Computed values

NiSi (space group No. 62), MnP-type, b < a < c, (010)[001] shear, all other stress components relaxed | r²SCAN | strain normal to the plane (at 1.4% shear strain): 0.0 % | strain normal to the plane (at 3.5% shear strain): 0.2 % | strain normal to the plane (at 7% shear strain): 0.7 % | strain normal to the plane (at 8.8% shear strain): 1.0 % | strain normal to the plane (at 10.5% shear strain): 1.3 % | strain normal to the plane (at 11.2% shear strain): 1.4 %
W (space group No. 229), pure shear stress on the (123) plane in the [-1-11] direction | r²SCAN | strain normal to the plane (at 1.4% shear strain): 0.0 % | strain normal to the plane (at 3.5% shear strain): 0.0 % | strain normal to the plane (at 7% shear strain): 0.2 % | strain normal to the plane (at 10.5% shear strain): 0.6 % | strain normal to the plane (at 14% shear strain): 1.1 % | strain normal to the plane (at 17.5% shear strain): 1.7 %
AlN (space group No. 186), periodically ordered alloy containing 1 Y_Al per 2 Al lattice sites, B4 (wurtzite) lattice, electrically neutral P3m1 cell of AlYN2, layered ordering with all-Y (0001) planes, [-12-10] shear deformation on (10-10), all other stresses held at zero | r²SCAN | strain normal to the plane (at 1.4% shear strain): 0.0 % | strain normal to the plane (at 3.5% shear strain): 0.2 % | strain normal to the plane (at 7% shear strain): 0.7 % | strain normal to the plane (at 10.5% shear strain): 1.4 % | strain normal to the plane (at 12.2% shear strain): 1.8 % | strain normal to the plane (at 14% shear strain): 2.2 %
MgO (space group No. 225), pure shear stress on the (001) plane in the [110] direction | r²SCAN | strain normal to the plane (at 21% shear strain): 4.4 % | strain normal to the plane (at 24.5% shear strain): 6.6 % | strain normal to the plane (at 26.2% shear strain): 8.0 % | strain normal to the plane (at 28% shear strain): 9.6 %
GaN (space group No. 186), WZ, (10-11)[-12-10] shear loading, other σij = 0 | r²SCAN | strain normal to the plane (at 21% shear strain): 0.7 % | strain normal to the plane (at 24.5% shear strain): 0.9 % | strain normal to the plane (at 28% shear strain): 1.3 % | strain normal to the plane (at 31.5% shear strain): 1.6 % | strain normal to the plane (at 33.2% shear strain): 1.9 % | strain normal to the plane (at 35% shear strain): 2.1 %
CaF2 (space group No. 225), fluorite structure, (001)[100] shear, other stress components relaxed | r²SCAN (remark: past the first instability in r2SCAN) | strain normal to the plane (at 45.5% shear strain): 7.8 % | strain normal to the plane (at 49% shear strain): 9.1 %
Si (space group Fd-3m), ordered alloy with Sb on 1 of 16 Si sites, neutral Si15Sb cell of symmetry F-43m, in shear on (111) along [11-2], other stresses relaxed | r²SCAN | strain normal to the plane (at 42% shear strain): -1.4 % | strain normal to the plane (at 44.2% shear strain): -1.8 % | strain normal to the plane (at 45.5% shear strain): -2.0 % | strain normal to the plane (at 47.2% shear strain): -2.5 % | strain normal to the plane (at 49% shear strain): -3.1 %
CoSi2 (space group No. 225), fluorite lattice, stretched by the same strain in all directions in the (100) plane, thickness free to change | r²SCAN (remark: past the first instability in r2SCAN) | strain normal to the plane (at 26% biaxial strain): -12.0 % | strain normal to the plane (at 28% biaxial strain): -12.5 % | strain normal to the plane (at 30% biaxial strain): -12.9 %
TiN (space group No. 225), (110)[1-10] shear with a fixed superimposed hydrostatic pressure of 8 GPa, other stresses relaxed to their hydrostatic values, stress and strain in excess of the hydrostatic preload | r²SCAN | strain normal to the plane (at 1.4% shear strain): 0.0 % | strain normal to the plane (at 3.5% shear strain): 0.2 % | strain normal to the plane (at 7% shear strain): 0.7 % | strain normal to the plane (at 10.5% shear strain): 1.5 %
Mo (space group No. 229), (111) equi-biaxial tensile straining with free Poisson relaxation perpendicular to the plane | r²SCAN (remark: past the first instability in r2SCAN) | strain normal to the plane (at 18% biaxial strain): -10.3 % | strain normal to the plane (at 20% biaxial strain): -11.1 % | strain normal to the plane (at 22% biaxial strain): -11.9 % | strain normal to the plane (at 24% biaxial strain): -12.6 %
RuAl (space group No. 221), (111) equi-biaxial tensile straining with free Poisson relaxation perpendicular to the plane | r²SCAN (remark: run without spin, though a magnetic state lies lower at the highest stress) | strain normal to the plane (at 0.8% biaxial strain): -0.5 % | strain normal to the plane (at 2% biaxial strain): -1.2 % | strain normal to the plane (at 4% biaxial strain): -2.1 % | strain normal to the plane (at 6% biaxial strain): -2.9 % | strain normal to the plane (at 8% biaxial strain): -3.6 %
Cu (space group No. 225), pure shear stress on the (110) plane in the [001] direction | r²SCAN (remark: past the first instability in r2SCAN) | strain normal to the plane (at 21% shear strain): -1.3 % | strain normal to the plane (at 24.5% shear strain): -2.1 % | strain normal to the plane (at 26.4% shear strain): -2.8 % | strain normal to the plane (at 28% shear strain): -3.5 % | strain normal to the plane (at 29.8% shear strain): -4.4 % | strain normal to the plane (at 31.5% shear strain): -5.4 %
Ga2O3 (space group No. 12), β-Ga2O3-type structure, b < c < a, β = 104°, equibiaxial tensile strain in the (001) plane, relaxed along the plane normal | r²SCAN (remark: past the first instability in r2SCAN) | strain normal to the plane (at 6% biaxial strain): -3.0 % | strain normal to the plane (at 8% biaxial strain): -3.8 % | strain normal to the plane (at 10% biaxial strain): -4.4 % | strain normal to the plane (at 11% biaxial strain): -4.5 % | strain normal to the plane (at 12% biaxial strain): -4.3 %
TaAl3 (space group I4/mmm), D022 structure, in shear on (010) along [100], other stresses relaxed | r²SCAN | strain normal to the plane (at 1.4% shear strain): 0.0 % | strain normal to the plane (at 3.5% shear strain): 0.2 % | strain normal to the plane (at 7% shear strain): 0.7 % | strain normal to the plane (at 10.5% shear strain): 1.5 % | strain normal to the plane (at 14% shear strain): 2.5 % | strain normal to the plane (at 17.5% shear strain): 3.9 %
Nb (space group No. 229), pure shear stress on the (112) plane in the [-1-11] direction | r²SCAN (remark: the structure may change to another form before the highest stress) | strain normal to the plane (at 14% shear strain): -1.3 % | strain normal to the plane (at 17.5% shear strain): -0.7 % | strain normal to the plane (at 21% shear strain): -0.1 % | strain normal to the plane (at 22.8% shear strain): 0.2 % | strain normal to the plane (at 24.5% shear strain): 0.5 %
Ir (space group No. 225), pure shear stress on the (110) plane in the [1-10] direction | r²SCAN (remark: past the first instability in r2SCAN) | strain normal to the plane (at 31.5% shear strain): -0.6 %
LiNbO3 (space group No. 161), LiNbO3 structure, (10-10) biaxial tension, equal in-plane strains, zero out-of-plane normal stress | r²SCAN | strain normal to the plane (at 0.8% biaxial strain): -0.5 % | strain normal to the plane (at 2% biaxial strain): -1.2 % | strain normal to the plane (at 4% biaxial strain): -2.1 % | strain normal to the plane (at 5% biaxial strain): -2.4 % | strain normal to the plane (at 6% biaxial strain): -2.7 % | strain normal to the plane (at 6.4% biaxial strain): -2.8 %
SiO2 (space group No. 152), α-quartz phase, (0001) biaxial tension with equal in-plane strains, zero out-of-plane normal stress | r²SCAN | strain normal to the plane (at 6.2% biaxial strain): -1.7 % | strain normal to the plane (at 6.5% biaxial strain): -2.0 % | strain normal to the plane (at 7% biaxial strain): -2.7 % | strain normal to the plane (at 8% biaxial strain): -4.0 % | strain normal to the plane (at 10% biaxial strain): -6.6 % | strain normal to the plane (at 12% biaxial strain): -9.4 %
Rh (space group No. 225), pure shear stress on the (111) plane in the [-1-12] direction | r²SCAN | strain normal to the plane (at 1.4% shear strain): 0.0 % | strain normal to the plane (at 3.5% shear strain): 0.1 % | strain normal to the plane (at 7% shear strain): 0.4 % | strain normal to the plane (at 10.5% shear strain): 0.9 % | strain normal to the plane (at 14% shear strain): 1.7 % | strain normal to the plane (at 17.5% shear strain): 2.8 %
Ta (space group No. 229), (100) equi-biaxial tensile straining with free Poisson relaxation perpendicular to the plane | r²SCAN | strain normal to the plane (at 0.8% biaxial strain): -1.0 % | strain normal to the plane (at 2% biaxial strain): -2.4 % | strain normal to the plane (at 3% biaxial strain): -3.6 % | strain normal to the plane (at 3.5% biaxial strain): -4.3 % | strain normal to the plane (at 3.8% biaxial strain): -4.8 % | strain normal to the plane (at 4% biaxial strain): -5.3 %
MoSi2 (space group I4/mmm), C11b structure, in shear on (110) along [1-11], other stresses relaxed | r²SCAN | strain normal to the plane (at 1.4% shear strain): 0.0 % | strain normal to the plane (at 3.5% shear strain): 0.1 % | strain normal to the plane (at 7% shear strain): 0.4 % | strain normal to the plane (at 10.5% shear strain): 0.8 % | strain normal to the plane (at 14% shear strain): 1.4 % | strain normal to the plane (at 17.5% shear strain): 2.1 %
HfO2 (space group P21/c), baddeleyite structure, axes a < b < c, β = 100°, in biaxial tension in (001), equal strains in the plane, free along its normal | r²SCAN | strain normal to the plane (at 0.8% biaxial strain): -0.7 % | strain normal to the plane (at 2% biaxial strain): -1.7 % | strain normal to the plane (at 4% biaxial strain): -3.2 % | strain normal to the plane (at 5% biaxial strain): -3.7 % | strain normal to the plane (at 5.5% biaxial strain): -3.9 % | strain normal to the plane (at 5.7% biaxial strain): -3.9 %
Ge (space group No. 227), pure shear stress on the (110) plane in the [1-10] direction | r²SCAN | strain normal to the plane (at 1.4% shear strain): 0.0 % | strain normal to the plane (at 3.5% shear strain): 0.0 % | strain normal to the plane (at 7% shear strain): -0.2 % | strain normal to the plane (at 10.5% shear strain): -0.4 % | strain normal to the plane (at 14% shear strain): -0.8 % | strain normal to the plane (at 17.5% shear strain): -1.3 %
AuAl2 (space group Fm-3m), fluorite-type structure, in shear on (001) along [100], other stresses relaxed | r²SCAN (remark: the structure may change to another form before the highest stress) | strain normal to the plane (at 14.9% shear strain): -2.9 % | strain normal to the plane (at 15.8% shear strain): -3.3 % | strain normal to the plane (at 17.5% shear strain): -3.9 % | strain normal to the plane (at 21% shear strain): -5.4 % | strain normal to the plane (at 23.2% shear strain): -6.1 % | strain normal to the plane (at 24.5% shear strain): -6.4 %